Within r2SCAN+rVV10, the removal of one surface atom as SiF4(g) on reorganized amorphous SiO$_2$ surface with OH termination after HF adsorption to a coverage of 5.5 nm⁻² (1.45 nm² cell) (remark: not checked against measurements; a rebuilt layer, which a real surface needn't reach; an upper bound; one patch of a glass that a learned potential made) is found to have a ΔE$_{removal}$ at the most favorable site found, with any ligands drawn from the surface of 2.74 eV. Within PBEsol + Landauer transport, Ta at the Σ7 (321)[-111] symmetric tilt grain boundary in fcc Ir (substituting for Ir, 3.62 solute atoms per nm²) (remark: the same calculation in r2SCAN missed its lab check on pure metals' clean boundaries; may not be converged) is found to have a segregation-induced change in GB specific resistance of 0.103 fΩ m², a Sharvin-corrected specific resistance of 0.827 fΩ m², a 1 − T̄ (T̄ = mean electron transmission probability) of 62.5 % and an area-normalized Landauer conductance of 0.7559 ×10¹⁵ S/m². Within DFT (PBEsol), an adsorbed Co monomer on Cl-modified Rh(111) (¼ ML Cl) (remark: the same calculation in r2SCAN+rVV10 missed its lab check on metal adatoms; the added element's arrangement is assumed; one such structure, met by chance) is found to have an E$_{ads}$ (free-atom reference) after it has entered or rearranged the surface of -4.564 eV. H_i in a-In-Si-O (In:Si = 5:1) (155-atom sample no. 3) was studied in r2SCAN meta-GGA (remark: a learned potential made the glass; the activation energy is too high, to judge by measurements on In-Ga-Zn oxides), where its long-range E$_m$ from the lowest-energy site in the +1 charge state equals 1.53 eV. An O atom (bonded to 3 Ga; 2.42 Å from the defect) at interstitial H (charge -1; as a hydroxyl; nearest metals Ga at 2.4 Å, In at 2.4 Å, Ga at 2.5 Å, Zn at 2.6 Å and Ga at 2.7 Å) in amorphous mixed oxide of indium, gallium and zinc in the atomic proportions 1:4:1 was studied in r2SCAN meta-GGA (remark: such values missed their lab check; a learned potential made the glass; metals trap two of the electrons, and in HSE06 such forms are almost never as stable as charge +1), where its NQCC C_Q for ¹⁷O equals 5.13 MHz and its electric field gradient asymmetry parameter equals 0.24. Within rev-vdW-DF2, Ni(Me-amd)2 adsorbed on Ni/Si-terminated NiSi(111) precovered with 7.8 Ni per nm² (1.54 nm² cell, Me-amd: N,N'-dimethylacetamidinate) (remark: the surface itself rearranges) is found to have a maximum C-C bond length within the adsorbate of 1.51 Å. Within harmonic transition-state theory on rev-vdW-DF2, the surface reaction SiClF(a) → SiF(a) + Cl(a) on the Si termination of HfSi(210) (unit cell axes b < c < a) (remark: this method missed its lab check on barriers) is found to have a decadic logarithm of the forward rate coefficient in s⁻¹ at 200 °C of 10.8, a decadic logarithm of the forward rate coefficient in s⁻¹ at 300 °C of 11.2, a decadic logarithm of the forward rate coefficient in s⁻¹ at 400 °C of 11.4 and a log₁₀(k_−1/s⁻¹), reverse step, per site with θ = 1 for each reacting adsorbate, T = 300 °C of 10.3. Substitutional In on the Sn site next to substitutional Sb on the Sn site (In$_\text{Sn}$–Sb$_\text{Sn}$) in rutile stannic oxide (charge +1, spin 1/2, about Cs symmetry, nucleus: Sn with 6 O at 1.99 to 2.15 Å, 2.15 Å from the atom with the most spin) was studied in HSE06 hybrid DFT (remark: the isotropic part lacks core polarization), where its ¹¹⁹Sn isotropic hyperfine parameter equals 115 MHz and its anisotropic ¹¹⁹Sn hyperfine coupling constant b (A∥ = a + 2b) equals 4.53 MHz. Within optB86b-vdW on r2SCAN geometries, Os migration by the vacancy mechanism in Ti5Si3 (space group P63/mcm) (on Ti's site, paired with a vacancy of Ti) (remark: the same calculation in r2SCAN missed its lab check) is found to have a diffusion activation energy at constant vacancy concentration of 2.95 eV. Within harmonic transition-state theory on r2SCAN+rVV10//rev-vdW-DF2, H$_2$O* dissociation to OH* + H* on CH$_3$/Ru(0001) with 6.9 CH$_3$ species/nm² (1.02 nm² cell) (remark: the same calculation in rev-vdW-DF2 missed its lab check on clean surfaces' barriers) is found to have a decadic logarithm of the forward rate coefficient in s⁻¹ at 200 °C of 7.9, a decadic logarithm of the forward rate coefficient in s⁻¹ at 300 °C of 8.7, a decadic logarithm of the forward rate coefficient in s⁻¹ at 400 °C of 9.3 and a log₁₀(k_−1/s⁻¹), reverse step, per site with θ = 1 for each reacting adsorbate, T = 300 °C of 6.6. the gas-phase dissociative electron attachment e⁻ + V(vinyl)4 → V(vinyl)3⁻ (rearranged) + C2H3 was studied in PBE0-D3(BJ)//ωB97X-D3(BJ) (remark: not checked against measurements), where its thermodynamic threshold (T = 0 K) equals 0.98 eV. Within LC-ωPBE-D3(BJ)/SMD//B3LYP-D4 with no outer waters, the aqueous conversion of [Ti(C10H14N2O8)(H2O)2]²⁺ (dodecahedral, singlet, ligand bound by 2 amine N and 4 carboxyl O, protonated at carboxyl O ×2) to [TiO(C10H16N2O8)]²⁺ (capped trigonal prismatic, singlet, ligand bound by 2 amine N and 4 carboxyl O, protonated at carboxyl O ×4) (balanced by liquid water; ligand, in any protonation state: ethylenediaminetetraacetate) (remark: not checked against measurements) is found to have a standard Gibbs energy change (ΔG°, 25 °C) of -8.7 kJ mol⁻¹. a Nb monomer at a close-packed step on Ni(100) was studied in transition-state theory on RPBE (remark: the same calculation in r2SCAN+rVV10 missed its lab check on barriers; the adatom is metastable, as it's lower once it enters or rearranges the surface), where its jump rate per path parallel to the step at its foot, 25 °C equals 80000 s⁻¹, its jump rate per path parallel to the step at its foot, 100 °C equals 2.7e+06 s⁻¹, its jump rate per path parallel to the step at its foot, 250 °C equals 1.5e+08 s⁻¹ and its jump rate per path parallel to the step at its foot, 400 °C equals 1.4e+09 s⁻¹. Within r2SCAN meta-GGA, perfect-lattice fcc Cu (pulled normal to (771) at 0 K with the lateral lattice held and no shear, in its smallest cell, which allows no slip) is found to have an average of the two in-plane normal stresses at the normal-stress maximum, tension positive of 16.6 GPa. Within DFT (PBEsol), an isolated Ag adatom at the B-type step (triangular microfacet) on Pd(111) (remark: the same calculation in r2SCAN+rVV10 missed its lab check on barriers; the program warned about an electronic state) is found to have a terrace hopping barrier, upper terrace of 0.085 eV, an energy barrier for hops parallel to the step, at its lower edge of 0.380 eV, a descent saddle-point energy for the hop mechanism, relative to the upper-edge adsorption site of 0.538 eV, an ESB for a descending hop (descent transition state relative to terrace transition state) of 0.491 eV, a step-descent barrier by exchange, from the upper step edge of 0.485 eV and an excess energy of the exchange-descent transition state over the terrace-diffusion transition state of 0.439 eV. Within r2SCAN+rVV10, the reaction Si-CH3 + CH3OH → Si-OCH3 + CH4 of one molecule with one Si-CH3 bond in OSG (SiCOH) with one methyl group per three Si atoms (modeled as Si$_{30}$C$_{10}$O$_{55}$H$_{30}$) (at one 1.83 Å bond picked as typical, with the attacked Si bonded to O at 1.61, O at 1.63, O at 1.65 and C at 1.83 Å, and the leaving C to 3 H and 1 Si at angles of 110°, 111° and 112° to the bond, at the transition state) (remark: the glass is a bond-switching model) is found to have an imaginary vibrational frequency with the remaining glass atoms frozen of 991 cm-1, a distance between the attacked Si and the leaving C of 2.13 Å, an interatomic distance from the attacked Si center to the O of the reacting molecule of 1.86 Å, a d(O_molecule–H_transferred) of 1.29 Å and an interatomic distance between the departing C and the migrating H of 1.31 Å. Within r2SCAN+rVV10, a surface O atom (bonded to H and Si, and to Zr of the adsorbate; 0.1 Å below the adsorbate-free surface's top heavy atom; one of 2 alike) beside reacted ZrCl4 (split into Cl3Zr (on O) and Cl (with no bond to the surface)) on fully OH-functionalized Si(111), one OH per top-layer atom (coverage 0.87 per nm²) (remark: an idealized termination; other products may be lower) is found to have a length of the O–H bond of 0.97 Å, a length of the O–Si bond of 1.73 Å and a d(O–Zr_ads) of 2.34 Å. A C atom (bonded to 3 H and C; one of 2 alike) of intact adsorbed Ru(EtCp)2 on bare Si$_{0.5}$Ge$_{0.5}$(100) in the p(2×2) buckled-dimer reconstruction (coverage 0.82 per nm²) was studied in r2SCAN ΔSCF on r2SCAN+rVV10 geometries (remark: its lab check passed, but had no case like this; one random arrangement of the alloy; partly dissociated, with a bond stretched by over 18%), where its C 1s core ionization energy (relative to the vacuum level of the surface with no adsorbate, calibrated using one experimental peak) equals 289.96 eV. Within harmonic transition-state theory on RPBE//rev-vdW-DF2, the reaction H2O* → OH* + H* on Mo(321) precovered with 2.7 CH2CHCH2 per nm² (1.11 nm² cell) is found to have a log₁₀(k_−1/s⁻¹), reverse step, per site with θ = 1 for each reacting adsorbate, T = 300 °C of -1.8. Ar at an interstitial site (Ar$_\text{i}$) in TiAl (titanium aluminide) (space group P4/mmm) (most stable site, Ar next to 1 Al and 4 Ti, host Al displaced off the lattice sites, Ar taken from Ar gas) was studied in RPBE on rescaled r2SCAN geometries (remark: not checked against measurements; run without spin, though r2SCAN would give the crystal moments), where its energy of solution ΔE$_{sol}$ (ZPE not included) equals 8.59 eV and its dissolution energy with r2SCAN zero-point correction equals 8.64 eV. Within r2SCAN meta-GGA, Cd-substituted GaAlAs$_2$ (P-4m2, 3.12% of Ga atoms replaced, dopant density 3.4×10²⁰ cm⁻³) (ordered alloy, periodic array of neutral dopants, at the undoped r2SCAN lattice, no spin-orbit coupling) (remark: not checked against measurements) is found to have a VBM position above E$_F$ in the charged, jellium-compensated undoped cell with the same hole count of 0.121 eV. An O atom (neighbours Zn at 2.04 Å (which has 4 O), Zn at 2.05 Å (3 O), In at 2.06 Å (6 O), In at 2.13 Å (6 O); 3.56 Å from the defect) at an O vacancy holding one H (charge -1; as H on metal; the missing O was bonded to 1 In, 1 Ga and 1 Zn; nearest metals In at 1.9 Å, Ga at 2.0 Å, Zn at 2.4 Å, In at 2.5 Å and Ga at 3.0 Å) in amorphous mixed oxide of indium, gallium and zinc in the atomic proportions 3:2:1 was studied in r2SCAN meta-GGA (remark: such values missed their lab check; a learned potential made the glass; it may ionize in a larger cell; metals trap two of the electrons, and in HSE06 such forms are almost never as stable as charge +1; includes a lasting rearrangement of the glass), where its NQCC C_Q for ¹⁷O equals 3.37 MHz and its electric field gradient asymmetry parameter equals 0.73. Within HSE06 on r2SCAN geometries, a Ga atom (bonded to 6 O; 3.96 Å from the defect) at an O vacancy holding one H (charge +1; as H on metal; the missing O was bonded to 2 Ga and 1 Zn; nearest metals Ga at 1.7 Å, Zn at 2.2 Å, Ga at 2.9 Å, Ga at 3.0 Å and Zn at 3.3 Å) in amorphous In-Ga-Zn oxide (In:Ga:Zn = 1:2:1) (remark: such values missed their lab check; a learned potential made the glass; includes a lasting rearrangement of the glass) is found to have a ⁷¹Ga quadrupolar coupling constant C_Q of 12.5 MHz. Within LAK on r2SCAN geometries, a Ga atom (neighbours O at 1.81, 1.82, 1.83 and 1.88 Å; nearest metal Zn at 3.12 Å; 2.46 Å from the defect) at interstitial H (charge +1; as a hydroxyl; nearest metals Zn at 2.5 Å, Ga at 2.5 Å, Ga at 2.5 Å, Ga at 2.6 Å and Zn at 2.8 Å) in amorphous oxide of Ga and Zn in the atomic ratio 1:1 (remark: such values missed their lab check; a learned potential made the glass; includes a lasting rearrangement of the glass) is found to have a ⁷¹Ga quadrupolar coupling constant C_Q of -8.2 MHz and an electric field gradient asymmetry parameter of 0.59.